DFT results

monoclinic In$_2$Li$_2$STe$_3$ in C2, monoclinic; r²SCAN; volume per atom 30.4 Å3/atom
hexagonal In$_2$LaNi$_4$Sc in P$\bar{6}$m2, hexagonal; GAM; electronic DOS in a window of about ±0.2 eV centered on the Fermi energy 0.839 states/eV per atom
RbLiI2O6 in Pm; GGA-PBEsol; v$_t$ (polycrystal) 1.880 km s⁻¹; Θ$_D$ (elastic) 232.5 K
YZn5Sb in P4/mmm; v2-sregTM; calculated electronic band gap 0.00 eV
monoclinic Ca$_4$NiRu$_3$Zn$_2$ in Cm, monoclinic; LDA (remark: doubtful: it includes the strain energy of another functional's geometry); formation energy -0.07 eV/atom
trigonal IrNaSe$_2$ in P$\bar{3}$m1, trigonal; GGA-PBEsol; CBM effective mass 0.28 m_e
tetragonal Cl$_2$MnO$_2$Sr$_2$ in I4/mmm, tetragonal, uniaxially strained by -1.6% along [001]; r²SCAN; frequency of the lowest Γ-point optical mode (negative values denote imaginary frequencies) 88.86 cm^-1
rhombohedral BrF$_2$Rb in R$\bar{3}$m, rhombohedral; HISS; C$_{44}$ -0.22 GPa
In4As2PSb in I-4; GFN1-xTB (tight binding); volume per atom 29.1 Å3/atom
SrBePH in P3m1; GGA-PBEsol; Θ$_D$ (elastic) 532.2 K
hexagonal AsC$_2$SeTi$_4$ in P$\bar{6}$m2, hexagonal; PBEsol+DMFT; highest long-lived on-site d-electron moment in the paramagnetic (PM) phase 0.092 μB; largest instantaneous d-shell moment m$_{inst}$ 1.558 μB; quasiparticle mass renormalization 1.113
tetragonal ClLi$_2$RbSe in I4mm, tetragonal; LDA; formation energy -1.56 eV/atom